DFT results

K2NiO2 in I4/mmm; r2SCAN+U (remark: without scattering by spins); a-axis lattice thermal conductivity κ_lat at room temperature (r2SCAN+U, phonon BTE) 3.26 W m-1 K-1; b-axis κL at room temperature from the phonon BTE with r2SCAN+U 3.26 W m-1 K-1; r²SCAN+U Boltzmann transport lattice thermal conductivity κ_lat along [001] at room temperature 4.81 W m-1 K-1; r2SCAN+U Boltzmann-transport lattice thermal conductivity κl along the highest-κ direction at room temperature 4.81 W m-1 K-1; orientation-averaged κph at room temperature with all elements monoisotopic (Boltzmann transport, r2SCAN with a Hubbard U correction) 3.81 W m-1 K-1
ScZr3N in Pm-3m; r2SCAN; width of the energy window where the principal components of Re ε differ in sign 0.00 eV; C*ab 5; lightness L* 73; a* (CIE 1976 L*a*b*) 3; b* value -4; minimum plasma energy over polarizations 3.41 eV
trirutile Cr2WO6; HSE06; frequency of the most intense IR-active phonon with the HSE06 hybrid functional 607 cm-1; HSE06 IIR of the most intense line 3917 km/mol per formula unit; HSE06 total integrated infrared absorption intensity per unit volume 130.14 km/mol per Å³; fraction of the total IR intensity in the strongest line (HSE06) 32 %; frequency of the highest optical mode at Γ calculated with the HSE06 hybrid functional, neglecting LO–TO splitting 888 cm-1
SnGe in F-43m; r2SCAN; magnetization M 0.00 Bohr magnetons per atom
Ba3CdTa2O9 in P-3m1; r2SCAN; κL along the highest-κ direction at room temperature (r2SCAN, BTE) 2.65 W m-1 K-1
Cs2Sn2O3 in Pnma; strained cells' stresses (r2SCAN+rVV10); longitudinal modulus used as AMSET input 31 GPa
Li5Ni2O2F5 in I4/mmm; r2SCAN+U; shear modulus 70 GPa; Young's modulus 173 GPa
Zn2VN3 in Cmc2_1; HSE06; smallest HSE06 direct gap between the first and second conduction bands near the band edge (up to 5 eV) 0.57 eV; average effective mass of the heavier carrier (HSE06) 1.17 mₑ
Cs2AgNbS4 in Fddd; HSEsol; ΔHf -1.17 eV/atom
Ge2Sb2Se5 in P-3m1; HSE06; calculated direct band gap 0.36 eV
Fe7InN2 in Fm-3m; r2SCAN; volume per atom 11.4 Å³ per atom
SrCu3O4 in Pm-3n; r2SCAN+U (remark: without scattering by spins); a-axis lattice thermal conductivity κ_lat at room temperature (r2SCAN+U, phonon BTE) 11.28 W m-1 K-1; b-axis κL at room temperature from the phonon BTE with r2SCAN+U 11.28 W m-1 K-1; r²SCAN+U Boltzmann transport lattice thermal conductivity κ_lat along [001] at room temperature 11.28 W m-1 K-1; r2SCAN+U Boltzmann-transport lattice thermal conductivity κl along the highest-κ direction at room temperature 11.28 W m-1 K-1; orientation-averaged κph at room temperature with all elements monoisotopic (Boltzmann transport, r2SCAN with a Hubbard U correction) 11.43 W m-1 K-1
Ca2Ga4Si5O18 in Cccm, temperature: 300; PBEsol; four-phonon scattering fraction for heat-carrying phonons at room temperature (BTE, PBEsol) 26.3 %; MFP above which phonons contribute half of κL at room temperature from the Boltzmann transport equation with PBEsol 42.4 nm
CeThN2 in R-3m; r2SCAN; ΔHf -1.73 eV/atom
ZrCu3 in Pmmn; r2SCAN, from the Fermi surface; mean plasma frequency 4.11 eV
Sr6CaSn(BO3)6 in R-3; Meep, on r2SCAN with the gap of HSE06; metalens zone efficiency at 365 nm 31.7 %